Calculated properties

Tl2BeI4 [P21] | r2SCAN+rVV10 | distance between the nearest beryllium and iodine atoms: 2.41 angstrom | distance between the nearest thallium and iodine atoms: 3.40 angstrom
Fe2PtAl [F-43m] | r²SCAN | distance between the nearest iron and aluminum atoms: 2.57 angstrom | distance between the nearest iron and platinum atoms: 2.57 angstrom
C3H6NO5PZn [P21/c] | r2SCAN+rVV10 | distance between the nearest nitrogen and hydrogen atoms: 1.03 angstrom | distance between the nearest hydrogen and carbon atoms: 1.09 angstrom | distance between the nearest carbon and oxygen atoms: 1.25 angstrom | distance between the nearest phosphorus and oxygen atoms: 1.51 angstrom | distance between the nearest zinc and oxygen atoms: 1.91 angstrom
Cs2Cd2AsP [P4mm] | r2SCAN+rVV10 | distance between the nearest cadmium and phosphorus atoms: 2.74 angstrom | distance between the nearest cadmium and arsenic atoms: 2.79 angstrom | distance between the nearest cesium and arsenic atoms: 3.57 angstrom | distance between the nearest cesium and phosphorus atoms: 3.57 angstrom
SnH3F9 [Cc] | r2SCAN+rVV10 | distance between the nearest hydrogen and fluorine atoms: 0.99 angstrom | minimum F–F interatomic distance: 1.40 angstrom | distance between the nearest tin and fluorine atoms: 1.89 angstrom
Ca3SbP [Pnma] | r2SCAN+rVV10 | distance between the nearest calcium and phosphorus atoms: 2.78 angstrom | distance between the nearest calcium and antimony atoms: 3.15 angstrom
Ni2RhPtSi2 [P4mm] | r²SCAN | distance between the nearest nickel and silicon atoms: 2.30 angstrom | distance between the nearest rhodium and silicon atoms: 2.34 angstrom | distance between the nearest platinum and silicon atoms: 2.37 angstrom
FrMnGaF6 [Imma] | r2SCAN+U | distance between the nearest gallium and fluorine atoms: 1.87 angstrom | distance between the nearest manganese and fluorine atoms: 2.07 angstrom | distance between the nearest francium and fluorine atoms: 3.12 angstrom
Cm2SiCl2 [P-3m1] | r2SCAN+rVV10 | closest curium–chlorine separation: 2.86 angstrom | closest curium–silicon separation: 2.91 angstrom
LaAuSn2 [Immm] | r²SCAN | distance between the nearest gold and tin atoms: 2.71 angstrom | distance between the nearest lanthanum and tin atoms: 3.31 angstrom
Pd2Bi2Te [Cmc21] | r²SCAN | distance between the nearest palladium and tellurium atoms: 2.75 angstrom | distance between the nearest palladium and bismuth atoms: 2.77 angstrom
CoCuSb2 [P-3m1] | r²SCAN | distance between the nearest cobalt and copper atoms: 2.57 angstrom | distance between the nearest cobalt and antimony atoms: 2.57 angstrom
USe2Cl [Cmcm] | r2SCAN+rVV10 | distance between the nearest uranium and chlorine atoms: 2.72 angstrom | distance between the nearest uranium and selenium atoms: 2.83 angstrom
MnSeO4·5H2O [P-1] | r2SCAN+U+rVV10 | distance between the nearest hydrogen and oxygen atoms: 0.97 angstrom | distance between the nearest selenium and oxygen atoms: 1.64 angstrom | distance between the nearest manganese and oxygen atoms: 2.11 angstrom
Ba2PdPt2 [Immm] | r²SCAN | minimum Pt–Pt interatomic distance: 2.74 angstrom | distance between the nearest palladium and platinum atoms: 2.77 angstrom | distance between the nearest barium and platinum atoms: 3.24 angstrom
CaMg3GeN4 [I41/a] | r²SCAN | distance between the nearest germanium and nitrogen atoms: 1.86 angstrom | distance between the nearest magnesium and nitrogen atoms: 1.98 angstrom | distance between the nearest calcium and nitrogen atoms: 2.54 angstrom
Y5PSe5 [C2/m] | r2SCAN+rVV10 | distance between the nearest yttrium and phosphorus atoms: 2.77 angstrom | distance between the nearest yttrium and selenium atoms: 2.79 angstrom
Sc3Ni7B2 [R-3m] | r²SCAN | distance between the nearest nickel and boron atoms: 2.01 angstrom | minimum Ni–Ni interatomic distance: 2.44 angstrom | distance between the nearest scandium and boron atoms: 2.83 angstrom | distance between the nearest scandium and nickel atoms: 2.83 angstrom
AgCrCl6 [C2/m] | r2SCAN+U+rVV10 | distance between the nearest chromium and chlorine atoms: 2.30 angstrom | distance between the nearest silver and chlorine atoms: 2.38 angstrom
ZrAu5 [C2/m] | r²SCAN | minimum Au–Au interatomic distance: 2.84 angstrom | distance between the nearest zirconium and gold atoms: 2.90 angstrom
C6H13O3PSe [Cc] | r2SCAN+rVV10 | distance between the nearest carbon and hydrogen atoms: 1.09 angstrom | distance between the nearest carbon and oxygen atoms: 1.46 angstrom | distance between the nearest phosphorus and oxygen atoms: 1.47 angstrom | minimum C–C interatomic distance: 1.53 angstrom | distance between the nearest carbon and selenium atoms: 1.97 angstrom
W2MoSe4S2 [P3m1] | r2SCAN+rVV10 | distance between the nearest molybdenum and sulfur atoms: 2.42 angstrom | distance between the nearest tungsten and selenium atoms: 2.52 angstrom
Sc12Ni6Pd [Im-3] | r²SCAN | minimum Ni–Ni interatomic distance: 2.36 angstrom | distance between the nearest scandium and nickel atoms: 2.45 angstrom | distance between the nearest scandium and palladium atoms: 3.11 angstrom
Sr3Al2P4 [Pnnm] | r2SCAN+rVV10 | distance between the nearest aluminum and phosphorus atoms: 2.37 angstrom | distance between the nearest strontium and phosphorus atoms: 3.00 angstrom
K3Cu2MnBr9 [P-3m1] | r2SCAN+U+rVV10 | distance between the nearest copper and bromine atoms: 2.54 angstrom | distance between the nearest manganese and bromine atoms: 2.60 angstrom | distance between the nearest potassium and bromine atoms: 3.60 angstrom
Y3NiGa5 [P-62m] | r²SCAN | distance between the nearest nickel and gallium atoms: 2.65 angstrom | minimum Ga–Ga interatomic distance: 2.70 angstrom | distance between the nearest yttrium and nickel atoms: 2.77 angstrom
MgPd2Sn2 [Pmmn] | r²SCAN | distance between the nearest palladium and tin atoms: 2.74 angstrom | distance between the nearest magnesium and palladium atoms: 2.76 angstrom
FrYZnPo3 [Cmcm] | r2SCAN+rVV10 | distance between the nearest zinc and polonium atoms: 2.73 angstrom | distance between the nearest yttrium and polonium atoms: 3.14 angstrom | distance between the nearest francium and polonium atoms: 3.94 angstrom
Rb4CuAuAs2 [C2/m] | r2SCAN+rVV10 | distance between the nearest copper and arsenic atoms: 2.33 angstrom | distance between the nearest gold and arsenic atoms: 2.50 angstrom | distance between the nearest rubidium and arsenic atoms: 3.51 angstrom
NbFeNi14 [P4/mmm] | r²SCAN | minimum Ni–Ni interatomic distance: 2.45 angstrom | distance between the nearest iron and nickel atoms: 2.50 angstrom | distance between the nearest niobium and nickel atoms: 2.50 angstrom
Cs3Tb2DyTe6 [C2/m] | r2SCAN+rVV10 | distance between the nearest dysprosium and tellurium atoms: 3.10 angstrom | distance between the nearest terbium and tellurium atoms: 3.11 angstrom | distance between the nearest cesium and tellurium atoms: 3.77 angstrom
Na5Pr4Ge4O16F [I-4] | r²SCAN | distance between the nearest germanium and oxygen atoms: 1.75 angstrom | distance between the nearest praseodymium and oxygen atoms: 2.36 angstrom | distance between the nearest sodium and oxygen atoms: 2.39 angstrom | distance between the nearest praseodymium and fluorine atoms: 2.62 angstrom